Calculated properties

We ran DFT (PBE) on Cd3SSe2 (space group No. 119) and found that its V/N is 28.5 Å³/atom.